Computed values

With HSE06 with independent particles, we obtain for GdCuO2 (R-3m, rhombohedral) an Abbe number ν_d calculated with HSE06 bands of 18.0, an independent-particle optical dielectric constant from the HSE06 band structure of 4.00 and an absorption coefficient α at λ = 193 nm from the HSE06 band structure of 36.74 per μm.
Calculations on Ba2SrLaZr2Ti2N8 (P4mm, tetragonal) with r2SCAN+rVV10, from the optical spectrum yield a free-carrier plasma frequency ω_p of 2.44 eV.
With r²SCAN, we obtain for Er2MoO6 (P2/c) (remark: 4f moments left out) a net magnetic moment μ of 0.00 μB per atom.
Calculations on LiLuO2 (I41/amd) with HSE yield a static k value of 22.5.